Y2IrPt3Al4 (space group P-4m2)
functional: r2SCAN
ε1 at 633 nm: -3.7
ε2 at 633 nm: 16

B1 CaPo
functional: r²SCAN+rVV10
energy above the hull (EAH): 0.0 meV per atom
cohesive energy of the solid: 3.96 eV/atom
density: 6.02 g/cm³
formation energy with SOC: -1.519 eV/atom
experimental value: density = 6.04 g/cm³ (halite type)

InVO4 (space group Pnc2)
functional: r2SCAN
absolute value of eQV_zz/h at the vanadium nucleus: 9.67 MHz
highest ν_NQR(V): 1.96 MHz

La5Ag2Sb (space group I4/mcm)
functional: r2SCAN
5d orbital population per La atom (occupied states): 2.3
La 5d-band center vs. EF (occupied states): -1.37 eV
4f orbital population per La atom (occupied states): 0.1
La 4f-band center vs. EF (occupied states): -1.25 eV
4d orbital population per Ag atom (occupied states): 9.7
Ag 4d-band center vs. EF (occupied states): -5.14 eV

LaCu8Zn4 (space group I4/mmm)
functional: r2SCAN
unscreened plasma energy of the conduction electrons: 5.05 eV
minimum Drude plasma frequency over polarization directions: 4.55 eV
position of the lowest plasmon resonance: 12.31 eV
−ε′/ε″ (633 nm): 1.1
percentage of solar radiation absorbed by an opaque slab: 27 %
T_vis of a 10 nm film: 32 %

SrPtAs2 (space group Cmcm)
functional: r2SCAN
5d orbital population per Pt atom (occupied states): 8.9
Pt 5d-band center vs. EF (occupied states): -3.92 eV
4s orbital population per As atom (occupied states): 1.8
As 4s-band center vs. EF (occupied states): -11.25 eV
4p orbital population per As atom (occupied states): 3.8
As 4p-band center vs. EF (occupied states): -3.63 eV

AgIn(SO4)2 (space group R-3)
functional: r2SCAN
rigidity modulus: 24.4 GPa
Young's modulus of elasticity: 61.9 GPa
Poisson's ratio ν: 0.27
density: 4.67 g/cm³
bulk modulus of elasticity: 40.5 GPa
A^U: 0.75

Cs2TiO3 (space group Cmcm)
functional: r2SCAN
electron effective mass m*: 1.50 m_0

ZrH2Se (space group R3m)
functional: r2SCAN
cell volume per atom: 12.4 Å³ per atom

ScAl3 (space group R-3m)
functional: r2SCAN
density of electronic states at εF: 0.29 per eV per atom

Ca3LaGe2 (space group Pmc21)
functional: r2SCAN
total magnetic moment per atom: 0.16 μB/atom

La2RhIrGe4 (space group Amm2)
functional: r2SCAN
5d orbital population per La atom (occupied states): 2.1
La 5d-band center vs. EF (occupied states): -2.53 eV
4f orbital population per La atom (occupied states): 0.2
La 4f-band center vs. EF (occupied states): -1.76 eV
4d orbital population per Rh atom (occupied states): 8.4
Rh 4d-band center vs. EF (occupied states): -2.76 eV

CaY3Se4 (space group Cmmm)
functional: r2SCAN
enthalpy of formation: -2.08 eV/atom

SrRhZnGe2 (space group I-4m2)
functional: r2SCAN
density of electronic states at εF: 0.51 per eV per atom

NbVMoO6 (space group C2/c)
functional: r²SCAN+U shifted to the HSE06 gap
calculated absorption onset energy minus bandgap: 0.38 eV
threshold energy for direct absorption of 10 per micrometer: 1.55 eV
linear absorption coefficient (direct transitions, 589 nm): 19 per μm
maximum theoretical PV efficiency for a 0.5-micrometer-thick absorber (direct absorption only): 19.9 %

Ba2Nd2Fe4O11 (space group Cmmm)
functional: r²SCAN+U
E(VB) − E(VB−1) in the spin channel of the valence-band maximum: 0.00 eV

Dy6CrSi2S14 (space group P1)
functional: r2SCAN
E(VB) − E(VB−1) in the spin channel of the valence-band maximum: 1.27 eV

TlPbPmBr6 (space group P-31c)
functional: HSE06
remark: 4f levels left out
calculated energy gap: 4.29 eV

ZrFe3 (space group P63/mmc)
functional: r2SCAN
PDOS(EF) of zirconium 4d orbitals per eV per atom of Zr: 0.46
PDOS(EF) of iron 3d orbitals per eV per atom of Fe: 0.36

Ni3VSeS3 (space group R3m)
functional: r2SCAN
Bader partial charge averaged over Ni sites: 0.48 e
Bader partial charge averaged over V sites: 1.37 e
Bader partial charge averaged over Se sites: -0.56 e
Bader partial charge averaged over S sites: -0.75 e

ZnMnCr4Te8 (space group F-43m)
functional: r²SCAN+rVV10
main component Vzz of the EFG tensor at Zn: 0.00 ×10²¹ V/m²
main component Vzz of the EFG tensor at Mn: 0.00 ×10²¹ V/m²
main component Vzz of the EFG tensor at Cr: -1.08 ×10²¹ V/m²
chromium electric field gradient (EFG) asymmetry parameter: 0.00
absolute value of eQV_zz/h at the chromium nucleus: 3.91 MHz
highest ν_NQR(Cr): 1.95 MHz

Ti4Ta2Sn3C3 (space group C2/c)
functional: r2SCAN
N(EF) with SOC: 0.47 per eV per atom

CuCoP2O7 (space group P1)
functional: r²SCAN+U
bulk elastic modulus: 99 GPa

Sr5Zn2Ga (space group I4/mcm)
functional: r2SCAN
closest Zn–Zn contact distance: 2.41 angstrom
Sr–Zn nearest-neighbor distance: 3.34 angstrom
Sr–Ga nearest-neighbor distance: 3.45 angstrom